Computed values

When TiMoGe4 in F222 is calculated with r²SCAN, the DOS within ~0.2 eV of EF is 0.416 states/eV per atom.